a-Al2O3 with a surface OH coverage of 7.2 per nm², reaction MoCl5 → MoCl4* + Cl* at a full inhibitor layer of butylsilane (bound by SiH3(nBu) + H* → SiC4H11* + H2; 2.7 per nm²), cell footprint 1.11 nm² / r²SCAN+rVV10 (remark: not checked against measurements; an unconfirmed saddle; one patch of a glass that a learned potential made; the slab has a lower form) / transition-state energy (relative to the separated reactants) -0.02 eV / activation barrier (from the adsorbed state) 1.03 eV / shift of the transition-state energy by the inhibitor (inhibited less uninhibited surface, each at its best site) 1.74 eV
substrate-free ZrO2 film with a thickness of 8 cation layers, cut parallel to the (011) plane of the polar Pca21 crystal, ε_biaxial = +1.5%, 1 OH⁻(ads) on P+ and 1 H⁺(ads) on P− per cell of area 39 Å², polar axis ∥ [001] / r²SCAN+rVV10 (remark: not checked against measurements; sensitive to the arrangement of H; the k-mesh can miss a band edge) / electron affinity (from the bulk band edge, polarization's positive face) 2.98 eV / electron affinity (from the bulk band edge, polarization's negative face) 1.59 eV
pristine ruthenium (0001) substrate, surface Ru atom (bonded to 9 Ru, and to C of the adsorbate; level with the adsorbate-free surface's top heavy atom; one of 3 alike) beside the adsorbed product of the step InMe3 → InMe2* + Me*, areal coverage of 0.99 per square nanometer / PBEsol ΔSCF on r²SCAN+rVV10 geometries (remark: its lab check passed, but had no case like this; the product may have lower forms) / core-level Ru 3d5/2 binding energy (from the Fermi level, calibrated to one measured line) 279.81 eV / core-level Ru 3d5/2 binding-energy shift (relative to the substrate's own line) -0.18 eV
amorphous In-Ga-Zn oxide (In:Ga:Zn = 1:3:2), Ga atom (bonded to 4 O; 3.00 Å from the defect) at interstitial H (charge +1; as a hydroxyl; nearest metals Ga at 2.4 Å, In at 2.7 Å, In at 2.7 Å, Ga at 3.0 Å and Zn at 3.3 Å) / LAK on r²SCAN geometries (remark: such values missed their lab check; a learned potential made the glass) / quadrupole coupling C_Q of ⁷¹Ga -7.3 MHz
InGaZnO4 (amorphous), Ga atom (neighbours O at 1.81, 1.83, 1.86 and 1.90 Å; nearest metal Zn at 2.93 Å; 3.64 Å from the defect) at interstitial H (charge +1; as a hydroxyl; nearest metals In at 2.6 Å, In at 2.7 Å, Ga at 3.0 Å, Ga at 3.0 Å and Zn at 3.4 Å) / r2SCAN meta-GGA (remark: such values missed their lab check; a learned potential made the glass; the sign means little, as η is near 1) / quadrupole coupling C_Q of ⁷¹Ga 14.0 MHz / field-gradient asymmetry η 0.94
metal-ferroelectric-metal stack of (001)-oriented P4mm PbTiO3 and Pd(001) electrodes at zero bias, 17 cation planes thick, ending in TiO2, fcc Pd strained to fit the film, abrupt single-domain model / HSE06 band edges on the r²SCAN+rVV10 line-up (remark: this method missed its lab check; carriers spilled into the film in r2SCAN+rVV10, so barriers and fields reflect a pinned band edge, not the interface) / electron barrier (interface that the polarization points away from) 1.52 eV / electron barrier (interface that the polarization points toward) 0.44 eV / hole barrier (interface that the polarization points away from) 1.37 eV / hole barrier (interface that the polarization points toward) 2.46 eV
amorphous phase of In-Ga-Zn-O with 1:2:1 cation stoichiometry, O atom (bonded to 1 In, 1 Ga and 1 Zn; 2.97 Å from the defect) at interstitial H (charge -1; as H on metal; nearest metals Zn at 1.8 Å, In at 1.9 Å, Zn at 2.8 Å, Ga at 3.0 Å and Zn at 3.2 Å) / HSE06 on r²SCAN geometries (remark: such values missed their lab check; a learned potential made the glass; usually not the lowest form at this charge; includes a lasting rearrangement of the glass) / quadrupole coupling C_Q of ¹⁷O 6.23 MHz
the reaction CH3NC(CH3)N* → CH3NC(CH2)N* + H* on Al-terminated RuAl(100) / rev-vdW-DF2 / C-H distance in the transition state (breaking bond) 1.55 Å / magnitude of the transition state's imaginary frequency (rigid slab) 1304 cm-1 / net Bader charge on the adsorbate in the transition state -2.27 e / zero-point correction to the forward barrier -0.16 eV
substrate-free HfO2 film with a thickness of 8 cation layers, cut parallel to the (011) plane of the polar Pca21 crystal, polarized along c, with OH⁻ and H⁺ bound to the positive and negative surfaces respectively, each at a coverage of 2 per 37 Å² / r²SCAN+rVV10 (remark: not checked against measurements; it may have no barrier to the lower form; sensitive to the arrangement of H; only metastable; the k-mesh can miss a band edge) / ionisation energy (polarization's positive face) 6.12 eV / ionisation energy (polarization's negative face) 5.41 eV / electron affinity (polarization's positive face) 1.96 eV / electron affinity (polarization's negative face) 1.25 eV / calculated band gap (counting any surface states) 4.16 eV
amorphous In-Ga-Zn oxide (In:Ga:Zn = 1:1:4), O atom (of a hydroxyl; neighbours Zn at 2.00 Å (which has 4 O), In at 2.28 Å (5 O), In at 2.42 Å (3 O); H at 0.979 Å; 0.98 Å from the defect) at interstitial H (charge -1; as a hydroxyl; nearest metals Zn at 2.5 Å, Zn at 2.6 Å, In at 2.7 Å, In at 2.8 Å and Zn at 2.9 Å) / HSE06 on r²SCAN geometries (remark: such values missed their lab check; a learned potential made the glass; it may ionize in a larger cell; metals trap two of the electrons, and in HSE06 such forms are almost never as stable as charge +1) / quadrupole coupling C_Q of ¹⁷O -5.69 MHz / field-gradient asymmetry η 0.22
Pbca-phase HfO2:Sn (Sn on 6.25% of cation sites) containing uncompensated vacancies on 1.56% of O sites, 0 GPa, Hf30Sn2O63 quasirandom supercell, single configuration / HSE06 on r²SCAN+rVV10 geometries (remark: not checked against measurements) / highest filled level relative to the polar Pca21 phase's (aligned at the anions) 0.05 eV / lowest empty level relative to the polar Pca21 phase's (aligned at the anions) -0.05 eV
α-quartz SiO2 (P3221), As on Si's site next to B on Si's site, charge -1, spin 1/2, about C1 symmetry, nucleus: O with 1 Si at 1.60 Å and 1 As at 1.89 Å, 1.89 Å from the atom with the most spin / r²SCAN on HSE06 geometries (remark: this charge is never the stable one) / quadrupole coupling eQVzz/h of ¹⁷O -5.60 MHz / net spin on the atom (in its Voronoi cell) 0.220 electrons
Bi-doped SiGe (F-43m, 6.25% of Ge sites substituted, 1.5×10²¹ cm⁻³), atomically ordered alloy, neutral dopants on a regular lattice, r2SCAN cell of the dopant-free crystal, SOC off / r2SCAN meta-GGA (remark: not checked against measurements) / dopant scattering potential for electrons (rms matrix element times cell volume, between states 1.13 Å⁻¹ apart and 0.07 eV from the band edge) 110 eV Å³
SH substituting for N in freestanding monolayer h-BN / HSE06 hybrid DFT / most stable charge with Fermi level in mid gap 0.00 e / only stable charge 0.00 e
tetragonal (P42/nmc) HfO2 with Al on 3.12% of the cation sites and Ta on 3.12% of the cation sites, stress-free, one quasi-random Hf30AlTaO64 cell / HSE06 hybrid DFT (remark: the same calculation in r2SCAN+rVV10 missed its lab check; the tetragonal cell is distorted, and is tetragonal only on average; the cell is held, and may deform if free; functionals disagree widely) / mean static permittivity (at fixed strain) 27.3 / lowest principal static permittivity (at fixed strain) 17.1 / middle principal static permittivity (at fixed strain) 21.3 / highest principal static permittivity (at fixed strain) 43.4
clean (100) surface of TiN, Cl atom (bonded to Ti of the surface) of the adsorbed product of the step MoCl5 → MoCl4* + Cl*, areal coverage of 0.86 per square nanometer / r²SCAN ΔSCF on r²SCAN+rVV10 geometries (remark: not checked against measurements; the product may have lower forms) / core-level Cl 2p3/2 binding-energy shift (relative to Cl bonded to H in gaseous HCl, after adding the adsorbate-free surface's work function) -6.82 eV / initial-state part of the Cl 2p3/2 shift (relative to Cl bonded to H in gaseous HCl, after adding the adsorbate-free surface's work function) -3.07 eV / final-state (screening) part of the Cl 2p3/2 shift (relative to Cl bonded to H in gaseous HCl, after adding the adsorbate-free surface's work function) -3.75 eV